Calculated properties

According to MACE-MPA-0 (machine-learned potential), K5ClI4 in Immm has a mean atomic volume of 43 A^3/atom.